Calculated properties

DFT (PBEsol) gives the (100) surface of Ag2Zn2Sn (space group P4/mbm) (11.7 Å film) a vacuum work function of 4.41 eV. SG4 predicts that the (10-10) face of PdNiSn (space group P-62m, hexagonal) (6.1 Å slab) has a vacuum work function of 4.52 eV. DFT (r2SCAN) gives the (100) face of Cs2CuMnCl6 (space group I4/mmm, tetragonal) (10.8 Å slab) a vacuum work function of 5.75 eV. hybrid DFT (HSE06) predicts that the (001) face of Ti3SiC (space group Pnma, orthorhombic) (11.8 Å slab) has a vacuum work function of 4.07 eV. hybrid DFT (HSE06) predicts that the (0001) face of TaCo2Ni (space group R-3m, rhombohedral) (12.3 Å slab) (remark: doubtful) has a vacuum work function of 4.68 eV. HSE12s predicts that the (100) surface of PdAu4Ag3 (space group I4/mmm) (4.0 Å film) (remark: doubtful) has a vacuum work function of 4.76 eV. DFT (r2SCAN) predicts that a 2D sheet of V2Se (space group P4/nmm, tetragonal) (3L) has a vacuum work function of 4.08 eV. r2SCAN+SOC predicts that the (10-10) face of Sc2HfZn6 (space group P6/mmm, hexagonal) (12.9 Å slab) has a vacuum work function of 4.29 eV.